Calculated properties

Sc4O4Se3 [Amm2] by Boltzmann transport with scattering in proportion to the density of states (r2SCAN's bands fitted to HSE06's, with spin-orbit coupling) => Seebeck coefficient with 10²¹ electrons per cm³ at 600 K, with scattering in proportion to the density of states -26 μV/K, Seebeck coefficient with 10²¹ holes per cm³ at 600 K, with scattering in proportion to the density of states 47 μV/K